Calculated properties

At the r2SCAN level, V13Al3 [Amm2] shows a plasma energy of 2.75 eV, a Fermi velocity vF (rms) of 2.06 ×10⁵ m/s, an electrical resistivity times electron MFP of 14.3 ×10⁻¹⁶ Ω m², a minimum unscreened plasma frequency of 2.21 eV, a largest intraband plasma frequency of 3.43 eV and a ρλ product along the best axis of 9.68 ×10⁻¹⁶ Ω m².

According to r2SCAN, Ag2GaAl [C2/c] has a silver 4d density of states at the Fermi energy per eV per silver atom of 0.052, a gallium 4s density of states at the Fermi energy per eV per gallium atom of 0.11, a gallium 4p density of states at the Fermi energy per eV per gallium atom of 0.29 and an aluminum 3p density of states at the Fermi energy per eV per aluminum atom of 0.28.